Simulation summary

Co<sub>3</sub>SnGe<sub>2</sub> (P-62m) | DFT-r2SCAN | shear modulus μ: 85 GPa | Young's modulus (Y): 217 GPa
MgSn<sub>2</sub>WO<sub>6</sub> (R3) | DFT-r2SCAN | shear modulus μ: 21 GPa | Young's modulus (Y): 50 GPa